| formula | symmetry | theory | V/N [Å^3/atom] |
|---|---|---|---|
| tetragonal LaOsSi<sub>3</sub> | #107 | r2SCAN | 18.4 |